Compound; Symmetry; Functional; C_abs/V of a small sphere in water (400–700 nm) [μm²/μm³]; C_abs/V of a small sphere in water (700–1350 nm) [μm²/μm³]
Ca3Ni4Zn2; C2/m; r2SCAN; 20; 6.2
Sr₂Pd₄AuSb₃; P-4m2; r2SCAN; 28; 8.7
ScNiCu₄; F-43m; r2SCAN; 17; 4.9
BaCu₂In₃; P6/mmm; r2SCAN; 20; 3.6
VWFe2; P4/mmm; r2SCAN; 12; 3.9
Ca₂NiGa₃; Cm; r2SCAN; 17; 5.9
Hf₈In; I4/mmm; r2SCAN; 16; 4.5
Ag3GeI2F6; C2/m; r2SCAN; 2.7; 11
SrPd4Al6; P-6m2; r2SCAN; 26; 3.4
ScAgIn; P-62m; r2SCAN; 15; 4.7
V₆InGe; Pm-3; r2SCAN; 11; 4.1
AgPdF₅; Immm; r2SCAN; 36; 17
Sc₂IrPdAl₄; Amm2; r2SCAN; 19; 5.5
Y₂Pt₃P; Fmmm; r2SCAN; 18; 4.3
Sr3Ga4Si2; C2/m; r2SCAN; 11; 6.8
Ca₂Pd₁₂P₇; P-3; r2SCAN; 22; 5.8
Ca₂Pt₇; R-3m; r2SCAN; 17; 3.9
Sr3MgAl8; R3m; r2SCAN; 15; 4.2
SrAuIn₄; Cmcm; r2SCAN; 13; 3.1
La4SnBiTe2; P2/m; r²SCAN+rVV10; 13; 5.5
Zr3AuAl3Si2; P-62m; r2SCAN; 12; 4.1
YPtAu; I4mm; r2SCAN; 17; 5.8
Sr₂PdAuAl₄; Amm2; r2SCAN; 23; 7.3
V₆CrSi; Pm-3; r2SCAN; 11; 2.9